Simulation summary

BaCoSi2 (space group Pmmn), (100) surface, 7.7 Å film / GGA-PBEsol / specific surface energy 1.21 J/m^2
Mg4ZrAg5 (space group P4/mmm), (110) surface, 6.8 Å film / LDA (remark: doubtful: it includes the strain energy of another functional's geometry) / specific surface energy 1.16 J/m^2
PtTi (space group P4/mmm), (110) facet, 13.8 Å film / PET-MAD-S 1.6 (machine-learned potential) / specific surface energy 2.18 J/m^2
TiPtAu (space group I4mm), (110) surface, 7.1 Å film / r2SCAN+SOC (remark: doubtful: it includes the strain energy of another functional's geometry) / specific surface energy 1.55 J/m^2
SrSeO4 (space group I41/a), (001) surface, 12.1 Å film / HSE / specific surface energy 0.38 J/m^2
SnSr2S3 (space group C2/c), (001) facet, 4.0 Å film / HSE / specific surface energy 0.54 J/m^2
YNi6Ge6 (space group P6/mmm), (10-11) surface, 3.8 Å film / GGA-PBEsol / specific surface energy 1.51 J/m^2
InGaBP3 (space group Cm), (010) surface, 9.1 Å film / GGA-PBEsol / specific surface energy 0.68 J/m^2